Computed values

r2SCAN+rVV10//rev-vdW-DF2 gives HI* → H* + I* on I-precovered Ru(0001) (5.9 I atoms/nm²) (A = 1.02 nm²) (remark: the same calculation in rev-vdW-DF2 missed its lab check on clean surfaces' barriers; the saddle is mainly another motion than the bond's breaking) an energy barrier for the surface reaction from the adsorbed initial state of 0.21 eV and a reverse E$_a$ relative to isolated adsorbed products of 1.40 eV.

rev-vdW-DF2 gives the reaction MoCp(CO)(NO)* → MoCp(CO)* + NO* on Mo(110) (remark: this method missed its lab check; an earlier saddle may be higher) an energy barrier for the surface reaction from the adsorbed initial state of 0.90 eV.